Task: estimate the LAK + Boltzmann transport result for Si-terminated fluorite-type CoSi2(100) with one N adatom per surface cell (113 Å² surface cell) (remark: the same calculation in r2SCAN missed its lab check on pure metals; the bare face reconstructs in this cell; includes a change of the whole surface's reconstruction).
Answer: fraction of drift momentum lost in surface scattering, 1 - p (0 if specular) 0.566, slope of film resistivity versus inverse thickness per surface, thick-film limit 9.21 μΩ cm nm, per-defect diffuse scattering cross section -8.5 Å² and increase in ρt over the clean surface, normalized to 1 defect per nm² -1.38 μΩ cm nm

Task: estimate the LAK + Boltzmann transport result for Al-terminated CsCl-type NiAl(100) with 16.0 O atoms per nm², deposited at random and annealed (mean of 2 samples, 131 Å² surface cell) (remark: the same calculation in r2SCAN missed its lab check on pure metals).
Answer: fraction of drift momentum lost in surface scattering, 1 - p (0 if specular) 0.497 and slope of film resistivity versus inverse thickness per surface, thick-film limit 5.60 μΩ cm nm

Q: What does PBEsol + Boltzmann transport give for a single Ta adatom per surface supercell on Al-terminated θ-phase CuAl2(110) (cut with its top layer 1.35 Å above the next (Al) layer, termination variant 1, 163 Å² surface cell) (remark: the same calculation in r2SCAN missed its lab check on pure metals)?
A: The fraction of drift momentum lost in surface scattering, 1 - p (0 if specular) is 0.591, the surface-scattering contribution to the resistivity–thickness product per surface, thick-film limit, averaged over current directions is 7.38 μΩ cm nm, the resistivity increase due to surface scattering times film thickness, per surface, for thick films carrying current along [001] is 6.47 μΩ cm nm, the resistivity increase due to surface scattering times film thickness, per surface, for thick films carrying current along [1-10] is 8.31 μΩ cm nm, the per-defect diffuse scattering cross section is 35.1 Å² and the increase in ρt over the clean surface, normalized to 1 defect per nm² is 4.38 μΩ cm nm.

Q: What does LAK + Boltzmann transport give for fcc Rh(111) with one adsorbed N atom per cell (100 Å² surface cell) (remark: the same calculation in r2SCAN missed its lab check)?
A: The fraction of drift momentum lost in surface scattering, 1 - p (0 if specular) is 0.818, the slope of film resistivity versus inverse thickness per surface, thick-film limit is 4.23 μΩ cm nm, the per-defect diffuse scattering cross section is 16.3 Å² and the increase in ρt over the clean surface, normalized to 1 defect per nm² is 0.85 μΩ cm nm.